DFT results

We ran DFT-r2SCAN on double perovskite calcium orthotellurate and found that its average Ca vibrational frequency ωav is 224 cm^-1, its average Te vibrational frequency ωav is 263 cm^-1 and its average O vibrational frequency ωav is 426 cm^-1. We ran r2SCAN+rVV10 on AsO2 (P-1) and found that its average As vibrational frequency ωav is 276 cm^-1 and its average O vibrational frequency ωav is 479 cm^-1. We ran r2SCAN+rVV10 on P3N3Cl3F3 (Cmc2_1) and found that its average P vibrational frequency ωav is 574 cm^-1, its average N vibrational frequency ωav is 653 cm^-1, its average Cl vibrational frequency ωav is 197 cm^-1 and its average F vibrational frequency ωav is 367 cm^-1. When NdCrS3 (Pnma) is calculated with DFT-r2SCAN, the average Nd vibrational frequency ωav is 110 cm^-1, the average Cr vibrational frequency ωav is 224 cm^-1 and the average S vibrational frequency ωav is 253 cm^-1. We ran DFT-r2SCAN on NdBi2O4Cl (P4/mmm) and found that its average Nd vibrational frequency ωav is 142 cm^-1, its average Bi vibrational frequency ωav is 111 cm^-1, its average O vibrational frequency ωav is 384 cm^-1 and its average Cl vibrational frequency ωav is 108 cm^-1. When Ti4Co7Ge6 (Im-3m) is calculated with DFT-r2SCAN, the average Ti vibrational frequency ωav is 199 cm^-1, the average Co vibrational frequency ωav is 215 cm^-1 and the average Ge vibrational frequency ωav is 206 cm^-1. We ran r2SCAN+rVV10 on zero-dimensional perovskite Cs4PbBr6 (R-3c) and found that its average Cs vibrational frequency ωav is 54 cm^-1, its average Pb vibrational frequency ωav is 67 cm^-1 and its average Br vibrational frequency ωav is 77 cm^-1. When CuGa2AsSe2 (I-4m2) is calculated with DFT-r2SCAN, the centroid of the phonon DOS is 163 cm^-1, the Debye temperature ΘD based on the mean phonon frequency ⟨ω⟩ is 313 K, the largest phonon band gap is 8 cm^-1, the zero-point energy (ZPE) is 30.4 meV per atom and the specific heat capacity at constant volume cV (T = 298 K) is 0.323 J/(g K). When MgNiO2 (R-3m) is calculated with r2SCAN+U, the average Mg vibrational frequency ωav is 346 cm^-1, the average Ni vibrational frequency ωav is 231 cm^-1 and the average O vibrational frequency ωav is 438 cm^-1. When BaCu9Si4 (I4/mcm) is calculated with DFT-r2SCAN, the average Ba vibrational frequency ωav is 119 cm^-1, the average Cu vibrational frequency ωav is 163 cm^-1 and the average Si vibrational frequency ωav is 268 cm^-1. When Sr(PF6)F (P-1) is calculated with DFT-r2SCAN, the average Sr vibrational frequency ωav is 133 cm^-1, the average P vibrational frequency ωav is 626 cm^-1 and the average F vibrational frequency ωav is 368 cm^-1. We ran DFT-r2SCAN on lithium periodate (P2_1/c) and found that its average Li vibrational frequency ωav is 324 cm^-1, its average I vibrational frequency ωav is 232 cm^-1 and its average O vibrational frequency ωav is 409 cm^-1. When ordered Cs1.5Rb0.5KBi (P3m1) is calculated with r2SCAN+rVV10, the centroid of the phonon DOS is 59 cm^-1, the Debye temperature ΘD based on the mean phonon frequency ⟨ω⟩ is 112 K, the largest phonon band gap is 33 cm^-1, the zero-point energy (ZPE) is 10.9 meV per atom and the specific heat capacity at constant volume cV (T = 298 K) is 0.202 J/(g K). When EuFeTeO6 (P-31c) is calculated with r2SCAN+U, the centroid of the phonon DOS is 361 cm^-1, the Debye temperature ΘD based on the mean phonon frequency ⟨ω⟩ is 692 K, the largest phonon band gap is 28 cm^-1, the zero-point energy (ZPE) is 67.0 meV per atom and the specific heat capacity at constant volume cV (T = 298 K) is 0.395 J/(g K). When BaMgSnSb2 (Cmc21) is calculated with r2SCAN+rVV10, the average Ba vibrational frequency ωav is 74 cm^-1, the average Mg vibrational frequency ωav is 206 cm^-1, the average Sn vibrational frequency ωav is 84 cm^-1 and the average Sb vibrational frequency ωav is 94 cm^-1. We ran DFT-r2SCAN on strontium zinc oxide (R-3m) and found that its average Sr vibrational frequency ωav is 142 cm^-1, its average Zn vibrational frequency ωav is 180 cm^-1 and its average O vibrational frequency ωav is 392 cm^-1. When RbKTl2O2 (Cm) is calculated with DFT-r2SCAN, the average Rb vibrational frequency ωav is 87 cm^-1, the average K vibrational frequency ωav is 120 cm^-1, the average Tl vibrational frequency ωav is 74 cm^-1 and the average O vibrational frequency ωav is 280 cm^-1. When Mg14ZnFeO16 (P4/mmm) is calculated with r2SCAN+U, the average Mg vibrational frequency ωav is 346 cm^-1, the average Zn vibrational frequency ωav is 186 cm^-1, the average Fe vibrational frequency ωav is 227 cm^-1 and the average O vibrational frequency ωav is 439 cm^-1. When Ca5Pt2 (C2/c) is calculated with DFT-r2SCAN, the average Ca vibrational frequency ωav is 151 cm^-1 and the average Pt vibrational frequency ωav is 67 cm^-1. When Rb4In2S5 (P-1) is calculated with r2SCAN+rVV10, the average Rb vibrational frequency ωav is 70 cm^-1, the average In vibrational frequency ωav is 129 cm^-1 and the average S vibrational frequency ωav is 201 cm^-1. We ran r2SCAN+rVV10 on TeSe2 (R-3m) and found that its centroid of the phonon DOS is 107 cm^-1, its Debye temperature ΘD based on the mean phonon frequency ⟨ω⟩ is 206 K, its largest phonon band gap is 9 cm^-1, its zero-point energy (ZPE) is 20.0 meV per atom and its specific heat capacity at constant volume cV (T = 298 K) is 0.255 J/(g K). When Ba3GeS5 (I4/mcm) is calculated with r2SCAN+rVV10, the average Ba vibrational frequency ωav is 82 cm^-1, the average Ge vibrational frequency ωav is 219 cm^-1 and the average S vibrational frequency ωav is 204 cm^-1. When Cs2NiO2 (I4/mmm) is calculated with r2SCAN+U+rVV10, the average Cs vibrational frequency ωav is 64 cm^-1, the average Ni vibrational frequency ωav is 202 cm^-1 and the average O vibrational frequency ωav is 334 cm^-1. We ran DFT-r2SCAN on CaLaAlO4 (I4mm) and found that its average Ca vibrational frequency ωav is 206 cm^-1, its average La vibrational frequency ωav is 148 cm^-1, its average Al vibrational frequency ωav is 434 cm^-1 and its average O vibrational frequency ωav is 405 cm^-1.